## fergusonite GdNbO4, +1% axial strain in the [010] direction
r²SCAN results
remark: doubtful
mean electron mass: 1.24 electron masses

## SrPbH2O2ClBr (space group P3m1), +1.6% uniaxial deformation along [11-20], cell otherwise fixed
MS1 results
mean electron mass: 0.58 electron masses

## BaHfSb2O8 (space group C2/m)
LMBJ results
mean electron mass: 0.68 electron masses

## PbZn4S2Te3 (space group Cm)
GGA-PBEsol results
remark: doubtful
mean electron mass: 0.41 electron masses

## CaOF (space group C2/m), ε_biax = +1.2% in the (001) plane
GGA-PBEsol results
mean electron mass: 1.28 electron masses

## AlAsSiS (space group P3m1), ε_biax = +1% in the (0001) plane
rMGGAC results
mean electron mass: 0.60 electron masses

## Ga2STe2 (space group Imm2), -1.5% biaxial strain in the (100) plane
LDA results
remark: doubtful
mean electron mass: 0.14 electron masses

## Mg2In3GaO8 (space group R-3m)
GGA-PBEsol results
mean electron mass: 0.25 electron masses